DFT results

- ZrO2(-111) (monoclinic, hydroxylated, bridging OH at 4.5 nm⁻²), Ru atom (bonded to 7 C) of intact adsorbed tricarbonyl(1,3-cyclohexadiene)ruthenium, 0.75 nm⁻² coverage: PBEsol ΔSCF on r2SCAN+rVV10 geometries (remark: not checked against measurements; less sure for a transition metal in a compound) core-level Ru 3d5/2 binding-energy shift (relative to Ru bonded to 7 C in gaseous Ru(chd)(CO)3) -0.51 eV
- 2×1-reconstructed Ge(100) slab with both atoms of every dimer singly H-terminated, Ru atom (in HO3Ru; bonded to 3 O, and to 2 Ge of the surface) of reacted RuO4 (split into GeHO3Ru (with GeH from the slab, on Ge) and O (on Ge)), 0.78 nm⁻² coverage: r2SCAN ΔSCF on r2SCAN+rVV10 geometries (remark: not checked against measurements; other products may be lower; less sure, as electrons probably drifted into a level that the hole pulls down; less sure for a transition metal in a compound) E_B(Ru 3d5/2) − E_B(Ru 3d5/2 of Ru bonded to 4 O in gas-phase RuO4) -8.75 eV, final-state term of ΔBE(Ru 3d5/2) vs. gas-phase RuO4 (reference Ru bonded to 4 O) -4.01 eV
- bare Ru(0001), Ru atom (in C7H9Ru; bonded to 5 C, and to 3 Ru of the surface) of the adsorbed product of the step Ru(EtCp)2 → Ru(EtCp)* + EtCp*, coverage 0.99 per nm²: RPBE ΔSCF on r2SCAN+rVV10 geometries (remark: not checked against measurements; the product may have lower forms; less sure for a transition metal in a compound) core-level Ru 3d5/2 binding-energy shift (relative to Ru bonded to 10 C in gaseous Ru(EtCp)2, after adding the adsorbate-free surface's work function) -0.75 eV
- bare (100)-oriented silicon surface with asymmetric dimers in a primitive (2×2) pattern, Ru atom (in O4Ru; bonded to 4 O) of reacted RuO4 (inserted into a surface Si-Si bond), 0.85 nm⁻² coverage: PBEsol ΔSCF on r2SCAN+rVV10 geometries (remark: not checked against measurements; other products may be lower; less sure, as electrons probably drifted into a level that the hole pulls down; about the mean of a spin-split line; less sure for a transition metal in a compound) E_B(Ru 3d5/2) − E_B(Ru 3d5/2 of Ru bonded to 4 O in gas-phase RuO4) -9.42 eV